Simulation summary

Task: estimate the LDA result for 12.5 cat% La-doped t-HfO<sub>2</sub> (P42/nmc) with charge-compensating vacancies on 3.12% of the oxygen sites and dopants filling, one after another, neighboring cation layers normal to the polar-phase b axis (no external stress, supercell composition Hf<sub>28</sub>La<sub>4</sub>O<sub>62</sub>) (remark: the same calculation in r2SCAN+rVV10 missed its lab check; the tetragonal cell is distorted, and is tetragonal only on average).
Answer: ε<sub>r</sub>^S (static, mean) 28.9, minimum principal value of the static relative permittivity tensor at fixed strain 27.1, intermediate principal value of the clamped static dielectric tensor 28.0 and ε<sub>max</sub>^S (static, largest principal value) 31.7

Q: What does LDA give for LaLuO<sub>3</sub> with the perovskite structure (coherent (110) layer, biaxial misfit strain u<sub>m</sub> = -2%, single Pnma domain, pseudo-cubic axes ordered a ≤ b, strain-clamped response at 0 K) (remark: not checked against measurements)?
A: The average total (electronic + ionic) dielectric constant is 27.4, the out-of-plane ε(0) is 24.7, the static dielectric constant along a is 26.2, the static ε<sub>r</sub> along b is 26.2 and the total (ionic + electronic) dielectric constant in the c direction is 30.0.

Task: estimate the LDA result for tetragonal HfO<sub>2</sub>:Ce (P42/nmc, Ce at 12.5% of cations) (lattice-matched to the polar phase's (001) plane under -2% biaxial strain, own minimum-energy orientation, cation disorder from a single Hf<sub>28</sub>Ce<sub>4</sub>O<sub>64</sub> SQS) (remark: the same calculation in r2SCAN+rVV10 missed its lab check; the tetragonal cell is distorted, and is tetragonal only on average; the cell is held, and may deform if free).
Answer: ε<sub>r</sub>^S (static, mean) 38.4, out-of-plane static permittivity at constant strain, with the four-fold axis perpendicular to the film 22.3, minimum principal value of the static relative permittivity tensor at fixed strain 22.1, intermediate principal value of the clamped static dielectric tensor 41.1 and ε<sub>max</sub>^S (static, largest principal value) 51.9

Task: estimate the r2SCAN+rVV10 result for Ca-substituted m-phase Hf<sub>0.75</sub>Zr<sub>0.25</sub>O<sub>2</sub> (P21/c) with a Ca cation fraction of 6.25% and a compensating O-vacancy fraction of 3.12% (stress-free, Hf<sub>23</sub>Zr<sub>7</sub>Ca<sub>2</sub>O<sub>62</sub> SQS supercell, one configuration).
Answer: ε<sub>r</sub>^S (static, mean) 17.4, minimum principal value of the static relative permittivity tensor at fixed strain 14.6, intermediate principal value of the clamped static dielectric tensor 18.3 and ε<sub>max</sub>^S (static, largest principal value) 19.3

Q: What does LDA give for monoclinic (P21/c) Hf<sub>0.5</sub>Zr<sub>0.5</sub>O<sub>2</sub> with Sc on 6.25% of cation sites and Cl on 3.12% of anion sites (stress-free, Hf<sub>15</sub>Zr<sub>15</sub>Sc<sub>2</sub>O<sub>62</sub>Cl<sub>2</sub> SQS supercell, one configuration)?
A: The ε<sub>r</sub>^S (static, mean) is 19.0, the minimum principal value of the static relative permittivity tensor at fixed strain is 15.8, the intermediate principal value of the clamped static dielectric tensor is 19.8 and the ε<sub>max</sub>^S (static, largest principal value) is 21.3.

Task: estimate the PBEsol result for HfO<sub>2</sub>:(Ca,W) in the polar Pca2₁ phase, on 6.25% and 6.25% of cation sites respectively (stress-free, Hf<sub>28</sub>Ca<sub>2</sub>W<sub>2</sub>O<sub>64</sub> SQS supercell, one configuration).
Answer: ε<sub>r</sub>^S (static, mean) 23.9, static dielectric constant along the long a axis at fixed strain 21.1, ε<sub>b</sub> at fixed strain (static) 26.4 and ε<sub>cc</sub>(0) at fixed strain, c being the polar axis 24.0

Task: estimate the LDA result for perovskite SrHfO3 with 2 Er for Hf and 1 O vacancy in 8 formula units (lowest arrangement found, stress-free, space group Pm, pseudocubic axes a ≤ b ≤ c, single domain at 0 K and fixed strain) (remark: the same calculation in r2SCAN+rVV10 missed its lab check).
Answer: average total (electronic + ionic) dielectric constant 26.4, static dielectric constant along a 30.9, static ε<sub>r</sub> along b 23.8 and total (ionic + electronic) dielectric constant in the c direction 24.5

Q: What does LDA give for anatase-phase TiO<sub>2</sub> with 1 Ti replaced by Pb and 2 O replaced by F in a cell of 16 formula units (most stable of the configurations tested, unstressed P-4m2 structure, axes as in ideal anatase with a ≤ b, single-domain constant-strain values at 0 K) (remark: the same calculation in r2SCAN+rVV10 missed its lab check)?
A: The average total (electronic + ionic) dielectric constant is 38.5, the static dielectric constant along a is 44.7, the static ε<sub>r</sub> along b is 44.7 and the total (ionic + electronic) dielectric constant in the c direction is 26.0.

Task: estimate the LDA result for a periodic stack of TiO<sub>2</sub> and ZrO<sub>2</sub> (101) layers sharing one rutile lattice (alternating 3 and 1 cation planes, relaxed to zero stress, space group P21/c, ideal rutile axes, single-domain response at constant strain and 0 K) (remark: the same calculation in r2SCAN+rVV10 missed its lab check; the rutile cell can't hold a distortion that may lower it; undoped rutile TiO2 comes out much too soft).
Answer: average total (electronic + ionic) dielectric constant 161, static dielectric constant along the stacking direction 120, static dielectric constant along a 121, static ε<sub>r</sub> along b 203 and total (ionic + electronic) dielectric constant in the c direction 159

Task: estimate the LDA result for perovskite SrTiO3 with 6 Ba for Sr and 6 Zr for Ti in 8 formula units (one quasi-random cell, stress-free, space group Cm, pseudocubic axes a ≤ b ≤ c, single domain at 0 K and fixed strain) (remark: the same calculation in r2SCAN+rVV10 missed its lab check; the cell is polar, so this may be a frozen ferroelectric's response; omits the quantum motion that keeps real SrTiO3 non-polar).
Answer: average total (electronic + ionic) dielectric constant 59.2, static dielectric constant along a 67.5, static ε<sub>r</sub> along b 67.5 and total (ionic + electronic) dielectric constant in the c direction 42.6

Task: estimate the r2SCAN+rVV10 result for polar orthorhombic (Pca21) Hf0.5Zr0.5O2 with Ca on 3.12% of the cation sites and W on 3.12% of the cation sites (stress-free, one quasi-random Hf15Zr15CaWO64 cell).
Answer: ε<sub>r</sub>^S (static, mean) 23.6, static dielectric constant along the long a axis at fixed strain 20.7, ε<sub>b</sub> at fixed strain (static) 25.4 and ε<sub>cc</sub>(0) at fixed strain, c being the polar axis 24.8

Task: estimate the PBEsol result for beryllium- and tungsten-doped TiO<sub>2</sub> anatase (1 Be and 1 W in place of titanium in 16 formula units) (lowest-energy configuration in the search, zero-stress geometry, symmetry P1, a ≤ b along the parent anatase axes, single-domain crystal at constant strain, 0 K) (remark: the same calculation in r2SCAN+rVV10 missed its lab check; the cell is polar, so this may be a frozen ferroelectric's response).
Answer: average total (electronic + ionic) dielectric constant 48.7, static dielectric constant along a 57.2, static ε<sub>r</sub> along b 62.3 and total (ionic + electronic) dielectric constant in the c direction 26.6

Q: What does r2SCAN+rVV10 with PBEsol's Born charges and ε∞ give for perovskite SrHfO<sub>3</sub>:Bi,Na (1 Bi_Sr + 1 Na_Sr per 8 f.u.) (stress-free P1 cell, most stable ordering found, pseudocubic frame with a ≤ b ≤ c, single-domain state at 0 K, strain held fixed) (remark: this method missed its lab check; functionals give different space groups; the cell is polar, so this may be a frozen ferroelectric's response; its force constants are noisier than usual)?
A: The average total (electronic + ionic) dielectric constant is 39.1, the static dielectric constant along a is 34.3, the static ε<sub>r</sub> along b is 47.1 and the total (ionic + electronic) dielectric constant in the c direction is 36.1.

Q: What does LDA give for silicon and tin co-doped ZrO<sub>2</sub>, monoclinic P21/c polymorph, 3.12% and 3.12% of cation sites respectively (stress-free, Zr<sub>30</sub>SiSnO<sub>64</sub> SQS supercell, one configuration)?
A: The ε<sub>r</sub>^S (static, mean) is 18.9, the minimum principal value of the static relative permittivity tensor at fixed strain is 15.8, the intermediate principal value of the clamped static dielectric tensor is 19.4 and the ε<sub>max</sub>^S (static, largest principal value) is 21.4.

Task: estimate the PBEsol result for scandium and vanadium co-doped HfO<sub>2</sub>, monoclinic P21/c polymorph, 9.38% and 9.38% of cation sites respectively (stress-free, Hf<sub>26</sub>Sc<sub>3</sub>V<sub>3</sub>O<sub>64</sub> SQS supercell, one configuration).
Answer: ε<sub>r</sub>^S (static, mean) 26.6, minimum principal value of the static relative permittivity tensor at fixed strain 17.5, intermediate principal value of the clamped static dielectric tensor 26.7 and ε<sub>max</sub>^S (static, largest principal value) 35.5

Task: estimate the r2SCAN+rVV10 result for P21/c monoclinic Hf<sub>0.5</sub>Zr<sub>0.5</sub>O<sub>2</sub> with 6.25% La and 6.25% Y cation-site substitution and 3.12% compensating O-site vacancies (stress-free, Hf<sub>14</sub>Zr<sub>14</sub>La<sub>2</sub>Y<sub>2</sub>O<sub>62</sub> SQS supercell, one configuration).
Answer: ε<sub>r</sub>^S (static, mean) 19.5, minimum principal value of the static relative permittivity tensor at fixed strain 16.7, intermediate principal value of the clamped static dielectric tensor 20.4 and ε<sub>max</sub>^S (static, largest principal value) 21.4

Task: estimate the LDA result for monoclinic (P21/c) ZrO<sub>2</sub> with Al on 6.25% of cation sites and H on 3.12% of anion sites (stress-free, Zr<sub>30</sub>Al<sub>2</sub>O<sub>62</sub>H<sub>2</sub> SQS supercell, one configuration).
Answer: ε<sub>r</sub>^S (static, mean) 18.9, minimum principal value of the static relative permittivity tensor at fixed strain 15.7, intermediate principal value of the clamped static dielectric tensor 19.4 and ε<sub>max</sub>^S (static, largest principal value) 21.5

Task: estimate the r2SCAN+rVV10 with PBEsol's Born charges and ε∞ result for perovskite BaZrO<sub>3</sub>:Y,Ta (1 Y_Zr + 1 Ta_Zr per 8 f.u.) (lowest-energy ordering found, stress-free, P4/m symmetry, pseudocubic a ≤ b ≤ c, single-domain clamped crystal at 0 K) (remark: this method missed its lab check).
Answer: average total (electronic + ionic) dielectric constant 57.3, static dielectric constant along a 64.1, static ε<sub>r</sub> along b 64.1 and total (ionic + electronic) dielectric constant in the c direction 43.7

Task: estimate the r2SCAN result for HfO<sub>2</sub>:(Y,W) in the polar Pca2₁ phase, on 6.25% and 3.12% of cation sites respectively (stress-free, Hf<sub>29</sub>Y<sub>2</sub>WO<sub>64</sub> SQS supercell, one configuration).
Answer: ε<sub>r</sub>^S (static, mean) 22.6, static dielectric constant along the long a axis at fixed strain 19.8, ε<sub>b</sub> at fixed strain (static) 25.0 and ε<sub>cc</sub>(0) at fixed strain, c being the polar axis 23.1

Task: estimate the PBEsol result for Sn-doped monoclinic Hf<sub>0.5</sub>Zr<sub>0.5</sub>O<sub>2</sub> (P21/c) with 6.25% of cation sites substituted (lattice-matched to the polar phase's (111) plane under +2% biaxial strain, own minimum-energy orientation, cation disorder from a single Hf<sub>15</sub>Zr<sub>15</sub>Sn<sub>2</sub>O<sub>64</sub> SQS) (remark: not checked against measurements).
Answer: ε<sub>r</sub>^S (static, mean) 20.4, clamped out-of-plane static dielectric constant, long axis tilted ~55° and 2-fold axis ~55° from the film normal, the normal lying within the obtuse angle 21.0, orientationally averaged ε<sub>∞</sub> 5.29, minimum principal value of the static relative permittivity tensor at fixed strain 17.1, intermediate principal value of the clamped static dielectric tensor 21.5 and ε<sub>max</sub>^S (static, largest principal value) 22.6

Task: estimate the r2SCAN+rVV10 with PBEsol's Born charges and ε∞ result for rutile TiO2 with 1 B for Ti and 1 F for O in 16 formula units (lowest arrangement found, stress-free, space group P1, the ideal rutile cell's axes a ≤ b, single domain at 0 K and fixed strain) (remark: this method missed its lab check; the rutile cell can't hold a distortion that may lower it; the cell is polar, so this may be a frozen ferroelectric's response; undoped rutile TiO2 comes out much too soft).
Answer: average total (electronic + ionic) dielectric constant 130, static dielectric constant along a 109, static ε<sub>r</sub> along b 114 and total (ionic + electronic) dielectric constant in the c direction 166

Task: estimate the r2SCAN+rVV10 result for polar orthorhombic (Pca21) Hf0.5Zr0.5O2 with Sr on 3.12% of the cation sites, compensating vacancies on 1.56% of the O sites and uncompensated vacancies on 1.56% of the O sites (stress-free, one quasi-random Zr16Hf15SrO62 cell) (remark: not checked against measurements).
Answer: ε<sub>r</sub>^S (static, mean) 24.1, orientationally averaged ε<sub>∞</sub> 5.03, static dielectric constant along the long a axis at fixed strain 21.7, ε<sub>b</sub> at fixed strain (static) 25.4 and ε<sub>cc</sub>(0) at fixed strain, c being the polar axis 25.4

Q: What does HSE06 give for tetragonal Hf<sub>0.5</sub>Zr<sub>0.5</sub>O<sub>2</sub>:Y,Mo (P42/nmc, 12.5% Y and 6.25% Mo relative to all cations) (stress-free, Hf<sub>13</sub>Zr<sub>13</sub>Y<sub>4</sub>Mo<sub>2</sub>O<sub>64</sub> SQS supercell, one configuration) (remark: the same calculation in r2SCAN+rVV10 missed its lab check; the tetragonal cell is distorted, and is tetragonal only on average)?
A: The ε<sub>r</sub>^S (static, mean) is 32.5, the minimum principal value of the static relative permittivity tensor at fixed strain is 22.9, the intermediate principal value of the clamped static dielectric tensor is 34.8 and the ε<sub>max</sub>^S (static, largest principal value) is 39.7.

Q: What does LDA give for RP Ba<sub>4</sub>Ti<sub>3</sub>O<sub>10</sub> ((001) film at +2% biaxial strain, space group Fmm2, the ideal Ruddlesden-Popper cell's axes a ≤ b, single domain at 0 K and fixed strain) (remark: the same calculation in r2SCAN+rVV10 missed its lab check; the cell is polar, so this may be a frozen ferroelectric's response)?
A: The average total (electronic + ionic) dielectric constant is 36.3, the out-of-plane ε(0) is 28.6, the static dielectric constant along a is 40.1, the static ε<sub>r</sub> along b is 40.1 and the total (ionic + electronic) dielectric constant in the c direction is 28.6.

Q: What does r2SCAN+rVV10 give for polar o-HfO<sub>2</sub> with 6.25% of the cations replaced by Tb and 1.56% of the O sites left vacant as compensation (stress-free, Hf<sub>30</sub>Tb<sub>2</sub>O<sub>63</sub> SQS supercell, one configuration)?
A: The ε<sub>r</sub>^S (static, mean) is 21.2, the static dielectric constant along the long a axis at fixed strain is 18.8, the ε<sub>b</sub> at fixed strain (static) is 22.4 and the ε<sub>cc</sub>(0) at fixed strain, c being the polar axis is 22.3.